{"formula": "amorphous InGaZnO4 of low density (4.75 g/cm³)", "case": "O atom (bonded to 1 Ga and 3 Zn; 2.97 Å from the defect) at an O vacancy (charge +2; the missing O was bonded to 1 In, 1 Ga and 1 Zn; nearest metals In at 2.3 Å, Zn at 2.4 Å, Ga at 2.7 Å, Zn at 2.9 Å and Zn at 3.5 Å)", "xc": "LAK on r2SCAN geometries", "remark": "such values missed their lab check; a learned potential made the glass; includes a lasting rearrangement of the glass", "¹⁷O quadrupolar coupling constant C_Q [MHz]": -1.63}